First-principles data

compound; case; method; remark; result
amorphous In-Ga-O with In:Ga = 1:5; "O atom (bonded to 1 In and 2 Ga; 3.52 Å from the defect) at interstitial H (charge +1; as a hydroxyl; nearest metals Ga at 2.3 Å, Ga at 2.5 Å, In at 2.5 Å, Ga at 2.6 Å and Ga at 3.0 Å)"; HSE06 on r²SCAN geometries; "such values missed their lab check; a learned potential made the glass"; ¹⁷O C_Q 6.38 MHz
amorphous In-Zn-O with In:Zn = 5:1; "O atom (bonded to 3 In; to 4 In without the defect; 3.98 Å from the defect) at interstitial H (charge -1; as a hydroxyl; nearest metals In at 2.6 Å, In at 2.7 Å, In at 2.7 Å, In at 3.0 Å and In at 3.1 Å)"; HSE06 on r²SCAN geometries; "such values missed their lab check; a learned potential made the glass; it may ionize in a larger cell; metals trap two of the electrons, and in HSE06 such forms are almost never as stable as charge +1; includes a lasting rearrangement of the glass"; ¹⁷O C_Q -3.05 MHz
amorphous In-Ga-O with In:Ga = 1:2; "O atom (bonded to 1 In and 3 Ga; to 3 Ga without the defect; 3.50 Å from the defect) at an O vacancy (charge 0; the missing O was bonded to 2 In and 1 Ga; nearest metals Ga at 1.6 Å, In at 1.7 Å, In at 2.7 Å, In at 2.9 Å and Ga at 3.4 Å)"; LAK on r²SCAN geometries; "such values missed their lab check; a learned potential made the glass"; ¹⁷O C_Q 2.98 MHz
amorphous In-Ga-O with In:Ga = 2:1; "O atom (bonded to 3 In and 1 Ga; 2.92 Å from the defect) at an O vacancy (charge 0; the missing O was bonded to 1 In and 2 Ga; nearest metals Ga at 1.7 Å, Ga at 2.0 Å, In at 2.4 Å, In at 2.9 Å and Ga at 3.7 Å)"; HSE06 on r²SCAN geometries; "such values missed their lab check; a learned potential made the glass; it may ionize in a larger cell"; ¹⁷O C_Q 3.40 MHz
amorphous In-Zn-O with In:Zn = 1:2; "O atom (bonded to 1 In and 2 Zn; to 1 In and 3 Zn without the defect; 1.68 Å from the defect) at interstitial H (charge -1; as a hydroxyl; nearest metals Zn at 2.2 Å, Zn at 2.4 Å, Zn at 2.5 Å, In at 2.7 Å and In at 2.7 Å)"; r²SCAN; "such values missed their lab check; a learned potential made the glass; metals trap two of the electrons, and in HSE06 such forms are almost never as stable as charge +1; includes a lasting rearrangement of the glass"; "¹⁷O C_Q 3.26 MHz; asymmetry parameter η of the electric field gradient tensor 0.28"
amorphous In-Ga-Zn oxide (In:Ga:Zn = 3:2:1); "O atom (bonded to 1 In and 2 Ga; 3.54 Å from the defect) at interstitial H (charge +1; as a hydroxyl; nearest metals Ga at 2.4 Å, In at 2.6 Å, Ga at 2.7 Å, Ga at 3.1 Å and Ga at 3.2 Å)"; LAK on r²SCAN geometries; "such values missed their lab check; a learned potential made the glass; includes a lasting rearrangement of the glass"; ¹⁷O C_Q 5.21 MHz
amorphous Ga-Zn oxide (Ga:Zn = 2:1); "O atom (bonded to 1 Ga and 2 Zn; 3.42 Å from the defect) at an O vacancy (charge +2; the missing O was bonded to 2 Ga and 1 Zn; nearest metals Zn at 1.9 Å, Ga at 2.5 Å, Ga at 2.8 Å, Ga at 2.8 Å and Ga at 3.2 Å)"; HSE06 on r²SCAN geometries; "such values missed their lab check; a learned potential made the glass; the sign means little, as η is near 1"; ¹⁷O C_Q 5.23 MHz
amorphous In-Ga-Zn oxide (In:Ga:Zn = 3:1:2); "O atom (bonded to 1 In, 1 Ga and 2 Zn; 3.49 Å from the defect) at interstitial H (charge -1; as a hydroxyl; nearest metals Ga at 2.4 Å, Ga at 2.5 Å, In at 2.6 Å, In at 2.7 Å and Zn at 3.2 Å)"; HSE06 on r²SCAN geometries; "such values missed their lab check; a learned potential made the glass; it may ionize in a larger cell; metals trap two of the electrons, and in HSE06 such forms are almost never as stable as charge +1; the sign means little, as η is near 1"; ¹⁷O C_Q -3.69 MHz
a-InGaZnO (In:Ga:Zn = 4:1:1); "O atom (bonded to 1 In, 1 Ga and 1 Zn; to 3 In and 1 Ga without the defect; 2.33 Å from the defect) at an O vacancy with one H 4.1 Å away (charge -1; as H on metal; the missing O was bonded to 3 In and 1 Ga; the metals nearest to the vacant site are In at 1.6 Å, In at 1.7 Å, In at 2.5 Å, In at 3.3 Å and In at 3.4 Å)"; LAK on r²SCAN geometries; "such values missed their lab check; a learned potential made the glass; it may ionize in a larger cell; metals trap two of the electrons, and in HSE06 such forms are almost never as stable as charge +1"; ¹⁷O C_Q 2.68 MHz
amorphous In-Zn-O with In:Zn = 2:1; O atom (bonded to 4 In at 2.06 to 2.34 Å), sample 7, generated by quenching, no defect introduced; HSE06 on r²SCAN geometries; "such values missed their lab check; a learned potential made the glass; the sign means little, as η is near 1"; ¹⁷O C_Q -2.35 MHz
amorphous Ga-Zn oxide (Ga:Zn = 5:1); "O atom (bonded to 2 Ga and 1 Zn; 2.40 Å from the defect) at an O vacancy holding one H (charge -1; as H on metal; the missing O was bonded to 3 Ga and 1 Zn; nearest metals Ga at 1.6 Å, Ga at 1.7 Å, Ga at 2.3 Å, Zn at 2.6 Å and Ga at 3.4 Å)"; r²SCAN; "such values missed their lab check; a learned potential made the glass; metals trap two of the electrons"; "¹⁷O C_Q 4.77 MHz; asymmetry parameter η of the electric field gradient tensor 0.56"
amorphous In-Ga-Zn oxide (In:Ga:Zn = 1:1:2); "O atom (bonded to 2 Ga and 1 Zn; 2.95 Å from the defect) at an O vacancy holding one H (charge -1; as H on metal; the missing O was bonded to 1 In, 1 Ga and 1 Zn; nearest metals Ga at 1.7 Å, In at 2.2 Å, Zn at 2.4 Å, Zn at 3.1 Å and Zn at 3.2 Å)"; HSE06 on r²SCAN geometries; "such values missed their lab check; a learned potential made the glass; it may ionize in a larger cell; metals trap two of the electrons, and in HSE06 such forms are almost never as stable as charge +1"; ¹⁷O C_Q 4.58 MHz
amorphous In-Ga-O with In:Ga = 1:1; "O atom (bonded to 1 In and 2 Ga; 3.53 Å from the defect) at interstitial H (charge -1; as a hydroxyl; nearest metals Ga at 2.3 Å, Ga at 2.5 Å, In at 2.5 Å, In at 3.2 Å and In at 3.2 Å)"; r²SCAN; "such values missed their lab check; a learned potential made the glass; metals trap two of the electrons, and in HSE06 such forms are almost never as stable as charge +1; includes a lasting rearrangement of the glass; the sign means little, as η is near 1"; "¹⁷O C_Q 5.82 MHz; asymmetry parameter η of the electric field gradient tensor 0.96"
amorphous In-Ga-Zn oxide (In:Ga:Zn = 1:4:1); "O atom (bonded to 1 In and 2 Ga; 2.76 Å from the defect) at an O vacancy (charge 0; the missing O was bonded to 3 Ga; nearest metals Ga at 1.4 Å, Ga at 1.7 Å, Ga at 2.4 Å, Ga at 3.5 Å and In at 3.6 Å)"; r²SCAN; "such values missed their lab check; a learned potential made the glass"; "¹⁷O C_Q 3.53 MHz; asymmetry parameter η of the electric field gradient tensor 0.59"
a-InGaZnO (In:Ga:Zn = 2:1:3); "O atom (bonded to 2 In and 2 Ga; 2.37 Å from the defect) at interstitial H (charge -1; as H on metal; nearest metals Zn at 1.7 Å, Ga at 1.8 Å, In at 2.6 Å, Ga at 3.0 Å and Zn at 3.0 Å)"; r²SCAN; "such values missed their lab check; a learned potential made the glass; usually not the lowest form at this charge; the sign means little, as η is near 1"; "¹⁷O C_Q -2.77 MHz; asymmetry parameter η of the electric field gradient tensor 1"
amorphous Ga-Zn oxide (Ga:Zn = 1:2); "O atom (bonded to 1 Ga and 2 Zn; 2.95 Å from the defect) at interstitial H (charge -1; as H on metal; nearest metals Ga at 1.7 Å, Zn at 1.7 Å, Ga at 2.6 Å, Zn at 2.9 Å and Zn at 3.3 Å)"; r²SCAN; "such values missed their lab check; a learned potential made the glass; usually not the lowest form at this charge"; "¹⁷O C_Q 2.59 MHz; asymmetry parameter η of the electric field gradient tensor 0.52"
amorphous In-Ga-O with In:Ga = 3:1; O atom (bonded to 2 In and 1 Ga at 1.85 to 2.25 Å), sample 8, generated by quenching, no defect introduced; r²SCAN; "such values missed their lab check; a learned potential made the glass"; "¹⁷O C_Q -3.02 MHz; asymmetry parameter η of the electric field gradient tensor 0.73"
a-Ga2O3; O atom (bonded to 3 Ga at 1.84 to 1.89 Å) (the highest in coupling of 4 such), sample 5, generated by quenching, no defect introduced; r²SCAN; "such values missed their lab check; a learned potential made the glass"; "¹⁷O C_Q 6.04 MHz; asymmetry parameter η of the electric field gradient tensor 0.63"
a-InGaZnO (In:Ga:Zn = 2:1:1); "O atom (bonded to 1 In, 1 Ga and 1 Zn; to 2 In, 1 Ga and 1 Zn without the defect; 3.31 Å from the defect) at an O vacancy (charge 0; the missing O was bonded to 2 In, 1 Ga and 1 Zn; nearest metals Ga at 2.2 Å, Zn at 2.2 Å, In at 2.3 Å, In at 2.6 Å and In at 3.0 Å)"; LAK on r²SCAN geometries; "such values missed their lab check; a learned potential made the glass; includes a lasting rearrangement of the glass"; ¹⁷O C_Q 5.12 MHz
amorphous In-Zn-O with In:Zn = 1:3; "O atom (bonded to 1 In and 2 Zn; to 1 In and 3 Zn without the defect; 2.88 Å from the defect) at an O vacancy (charge +2; the missing O was bonded to 1 In and 3 Zn; nearest metals Zn at 2.2 Å, Zn at 2.2 Å, In at 2.6 Å, Zn at 2.6 Å and Zn at 3.5 Å)"; HSE06 on r²SCAN geometries; "such values missed their lab check; a learned potential made the glass; the sign means little, as η is near 1"; ¹⁷O C_Q -4.12 MHz
amorphous InGaZnO4 with a low mass density of 5.24 g cm⁻³; "O atom (bonded to 2 In and 2 Zn; 3.78 Å from the defect) at an O vacancy with one H 3.7 Å away (charge -1; as H on metal; the missing O was bonded to 1 In and 2 Zn; the metals nearest to the vacant site are In at 1.7 Å, Zn at 1.8 Å, Zn at 1.9 Å, Zn at 2.5 Å and Zn at 3.2 Å)"; HSE06 on r²SCAN geometries; "such values missed their lab check; a learned potential made the glass; metals trap two of the electrons, and in HSE06 such forms are almost never as stable as charge +1"; ¹⁷O C_Q 0.89 MHz
amorphous Ga-Zn oxide (Ga:Zn = 1:1); "O atom (bonded to 2 Ga and 1 Zn; 3.13 Å from the defect) at interstitial H (charge +1; as a hydroxyl; nearest metals Ga at 2.4 Å, Zn at 2.6 Å, Ga at 2.7 Å, Zn at 2.9 Å and Ga at 3.1 Å)"; HSE06 on r²SCAN geometries; "such values missed their lab check; a learned potential made the glass"; ¹⁷O C_Q 5.17 MHz
a-InGaZnO (In:Ga:Zn = 2:3:1); O atom (bonded to 2 Ga and 1 Zn at 1.87 to 1.98 Å), sample 7, generated by quenching, no defect introduced; r²SCAN; "such values missed their lab check; a learned potential made the glass"; "¹⁷O C_Q 5.79 MHz; asymmetry parameter η of the electric field gradient tensor 0.12"
a-InGaZnO (In:Ga:Zn = 1:3:6); O atom (bonded to 1 Ga and 2 Zn at 1.85 to 1.92 Å) (the lower in coupling of 2 such), sample 6, generated by quenching, no defect introduced; r²SCAN; "such values missed their lab check; a learned potential made the glass"; "¹⁷O C_Q 5.36 MHz; asymmetry parameter η of the electric field gradient tensor 0.22"
a-InGaZnO (In:Ga:Zn = 10:1:1); "O atom (bonded to 4 In; 2.83 Å from the defect) at an O vacancy holding one H (charge -1; as H on metal; the missing O was bonded to 3 In and 1 Ga; nearest metals In at 1.8 Å, Ga at 1.9 Å, In at 2.4 Å, In at 2.8 Å and In at 3.4 Å)"; LAK on r²SCAN geometries; "such values missed their lab check; a learned potential made the glass; it may ionize in a larger cell; metals trap two of the electrons, and in HSE06 such forms are almost never as stable as charge +1"; ¹⁷O C_Q 2.30 MHz
a-InGaZnO (In:Ga:Zn = 5:1:3); O atom (bonded to 1 In and 2 Ga at 1.86 to 2.17 Å), sample 6, generated by quenching, no defect introduced; HSE06 on r²SCAN geometries; "such values missed their lab check; a learned potential made the glass"; ¹⁷O C_Q 6.45 MHz
amorphous Ga-Zn oxide (Ga:Zn = 1:5); "O atom (bonded to 1 Ga and 3 Zn; 2.86 Å from the defect) at interstitial H (charge +1; as a hydroxyl; nearest metals Ga at 2.5 Å, Zn at 2.6 Å, Zn at 2.9 Å, Zn at 2.9 Å and Zn at 3.0 Å)"; LAK on r²SCAN geometries; "such values missed their lab check; a learned potential made the glass"; ¹⁷O C_Q 1.69 MHz